Q: What does r²SCAN+rVV10 give for Mg₃SbN in P6₃/mmc, No. 194?
A: The total magnetic moment per atom is 0.03 μ_B/atom.

Q: What does r²SCAN+rVV10 give for KBi in Pmma, No. 51?
A: The total magnetic moment per atom is 0.00 μ_B/atom.

Q: What does rev-vdW-DF2 give for CaGa₂As₂ in R3̄m, No. 166?
A: The E_f is -0.67 eV atom⁻¹.

Q: What does anisotropic Eliashberg theory in PBEsol give for Li₂RhH₃ in Immm, No. 71?
A: The superconducting transition temperature from anisotropic Eliashberg theory is 0.2 K.

Q: What does DFT (r2SCAN) give for Sr₂BeSi₃ in P3m1, No. 156?
A: The volume per atom is 22.3 Å3/atom.

Q: What does r²SCAN+rVV10 give for GaNbTe in P4/nmm, No. 129?
A: The mass per unit volume is 8.24 g/cm3, the E_compound − E_competing phases is 83 meV/atom, the energy of cohesion is 4.49 eV atom⁻¹ and the electronic density of states at the Fermi level N(E_F) is 0.44 per eV per atom.

Task: estimate the DFT (r2SCAN) result for Mg4Rh2H11 in P4mm.
Answer: theoretical band gap 0.00 eV

Task: estimate the DFT (r2SCAN) result for AgHg₂NbF₆ in P3̄1m, No. 162.
Answer: lowest principal plasma energy 0.07 eV, flat-surface solar absorptance 52 %, −ε′/ε″ (633 nm) 0.90, power reflection coefficient at 633 nm 48 % and daylight transmittance at a film thickness of 10 nm 75 %